Calculated properties

Q: What does r2SCAN give for HfTaNbWSi2 (space group Ama2)?
A: The density is 11.84 g/cm³, the mean distance to the nearest neighbour is 2.603 Å, the lattice constant a is 5.077 Å, the lattice constant b is 8.750 Å and the lattice constant c is 8.745 Å.